Simulation summary

Pd<sub>13</sub>Ni<sub>2</sub> in No. 2 | r2SCAN | formation energy from the elements 0.00 eV/atom
ZrHf<sub>5</sub>N<sub>6</sub> in No. 12 | PBEsol | formation energy from the elements -1.89 eV/atom